Formula; Space group; Method; Lowest zone-centre optic mode frequency (negative when imaginary) [cm^-1]
cubic HfRuCoAl; F4̄3m, cubic; PET-OMat-S (machine-learned potential); 190.5